First-principles data

compound; case; theory; remark; result
amorphous In-Ga oxide (In:Ga = 1:1); "O atom (bonded to 1 In and 2 Ga; 2.75 Å from the defect) at an O vacancy with one H 2.6 Å away (charge -1; as H on metal; the missing O was bonded to 2 In and 1 Ga; the metals nearest to the vacant site are Ga at 1.6 Å, In at 1.9 Å, In at 2.0 Å, Ga at 3.6 Å and In at 3.7 Å)"; r2SCAN meta-GGA; "such values missed their lab check; a learned potential made the glass; metals trap two of the electrons, and in HSE06 such forms are almost never as stable as charge +1"; "quadrupole coupling C_Q of ¹⁷O 5.27 MHz; field-gradient asymmetry η 0.22"
amorphous In-Ga oxide (In:Ga = 1:5); "O atom (bonded to 1 In and 2 Ga; 3.16 Å from the defect) at an O vacancy holding one H (charge -1; as H on metal; the missing O was bonded to 1 In and 2 Ga; nearest metals Ga at 1.4 Å, Ga at 1.6 Å, In at 2.4 Å, Ga at 2.9 Å and Ga at 3.4 Å)"; r2SCAN meta-GGA; "such values missed their lab check; a learned potential made the glass; metals trap two of the electrons, and in HSE06 such forms are almost never as stable as charge +1"; "quadrupole coupling C_Q of ¹⁷O 5.62 MHz; field-gradient asymmetry η 0.24"
amorphous oxide of In and Ga in the atomic ratio 3:1; "O atom (bonded to 4 In; 2.82 Å from the defect) at an O vacancy (charge 0; the missing O was bonded to 2 In and 1 Ga; nearest metals In at 1.6 Å, Ga at 1.6 Å, In at 2.3 Å, In at 3.2 Å and Ga at 3.5 Å)"; HSE06 on r2SCAN geometries; "such values missed their lab check; a learned potential made the glass"; quadrupole coupling C_Q of ¹⁷O -1.35 MHz
amorphous oxide of In and Ga in the atomic ratio 1:2; "O atom (of a hydroxyl; neighbours Ga at 2.09 Å (which has 5 O), In at 2.23 Å (5 O), In at 2.35 Å (6 O); H at 1.007 Å; 1.01 Å from the defect) at interstitial H (charge +1; as a hydroxyl; nearest metals Ga at 2.3 Å, In at 2.4 Å, In at 2.6 Å, Ga at 2.7 Å and In at 2.9 Å)"; HSE06 on r2SCAN geometries; "such values missed their lab check; a learned potential made the glass; the sign means little, as η is near 1"; "quadrupole coupling C_Q of ¹⁷O -2.97 MHz; field-gradient asymmetry η 0.98"